r2SCAN+rVV10 run on La2O5Si (space group P21/c, #14) finished: magnetic moment = 0.0 μB per atom
r2SCAN meta-GGA run on AuCu8Ga7O16 (space group P1, #1) finished: magnetic moment = 0.1 μB per atom
HSE06 hybrid DFT run on O5SiY2 (space group C2/c, #15) finished: magnetic moment = 0.0 μB per atom
r2SCAN meta-GGA run on Ge2NiTb (space group Immm, #71) (remark: 4f moments left out) finished: magnetic moment = 0.0 μB per atom
HSE06 hybrid DFT run on La5O36Rb18Sb12Ti (space group C2/m, #12) (remark: the magnetic order is undecided) finished: magnetic moment = 0.0 μB per atom
r2SCAN meta-GGA run on C4GaZr3 (space group Pm-3m, #221) finished: magnetic moment = 0.0 μB per atom
HSEsol run on HgS2Sr (space group C2/m, #12) finished: magnetic moment = 0.0 μB per atom
HSE06 hybrid DFT run on Ba4O9Ta2 (space group P-62m, #189) finished: magnetic moment = 0.0 μB per atom
r2SCAN meta-GGA run on BaAg4As2 (space group P42/mnm) finished: magnetic moment = 0.0 μB per atom
r2SCAN meta-GGA run on ordered Hg0.2Zn0.8Te0.2Se0.8 (space group Imm2, #44) finished: magnetic moment = 0.0 μB per atom
r2SCAN+rVV10 run on B3CHf3 (space group Cmcm, #63) finished: magnetic moment = 0.0 μB per atom
r2SCANh run on As16Be7LiSn8 (space group I-4, #82) finished: magnetic moment = 0.0 μB per atom
r2SCAN meta-GGA run on Ca2Pd2Sb (space group C2/c) finished: magnetic moment = 0.0 μB per atom
DFT (PBEsol) run on GaNi3Pr2 (space group R-3m, #166) (remark: 4f moments left out) finished: magnetic moment = 0.0 μB per atom
HSEsol run on Br24Cs16Hg7I8Sn (space group Cm, #8) finished: magnetic moment = 0.0 μB per atom
r2SCAN meta-GGA run on Rb4OsO4 (space group C2/m) finished: magnetic moment = 0.0 μB per atom
r2SCAN+rVV10 run on CuP10 (space group P-1) finished: magnetic moment = 0.0 μB per atom
r2SCAN+rVV10 run on CaLaMgTaO6 (space group P21) finished: magnetic moment = 0.0 μB per atom
r2SCAN meta-GGA run on GeNi5P (space group P4/mmm, #123) finished: magnetic moment = 0.0 μB per atom
r2SCAN meta-GGA run on ordered Sr0.75Ca0.25HfO3 (space group Pm, #6) finished: magnetic moment = 0.0 μB per atom
r2SCAN+rVV10 run on Bi24TiSb7Te48 (space group Cm) (remark: the magnetic order is undecided) finished: magnetic moment = 0.0 μB per atom
r2SCAN meta-GGA run on Pt2ThZn4 (space group P42/mnm, #136) finished: magnetic moment = 0.0 μB per atom
r2SCAN meta-GGA run on BiPt2Sc5 (space group I4/mcm, #140) finished: magnetic moment = 0.0 μB per atom
r2SCAN meta-GGA run on Hf2Mo3Si4 (space group P41212, #92) finished: magnetic moment = 0.0 μB per atom
r2SCAN meta-GGA run on O8Ra6V (space group Fm-3m, #225) finished: magnetic moment = 0.0 μB per atom
r2SCAN+U run on Cu11Mn13O32 (space group C2/m, #12) finished: magnetic moment = 0.7 μB per atom
r2SCAN meta-GGA run on NaCeS2 (space group R-3m) (remark: the magnetic order is undecided) finished: magnetic moment = 0.2 μB per atom
r2SCAN meta-GGA run on KUO3 (space group Pm-3m) (remark: the magnetic order is undecided) finished: magnetic moment = 0.0 μB per atom
r2SCAN meta-GGA run on Li2S4SnSr (space group I-42m, #121) finished: magnetic moment = 0.0 μB per atom
r2SCAN+rVV10 run on Cd4Te3Se (space group Pmm2) finished: magnetic moment = 0.0 μB per atom
r2SCAN+rVV10 run on Br2K2Na2O (space group I4/mmm, #139) finished: magnetic moment = 0.0 μB per atom
r2SCAN meta-GGA run on Bi4C3Y10 (space group I4/mmm, #139) finished: magnetic moment = 0.0 μB per atom